Computed values

Ti2ScN3 (P4/nmm, tetragonal)
functional: DFT (r2SCAN)
G: 185 GPa
Young's modulus of elasticity: 449 GPa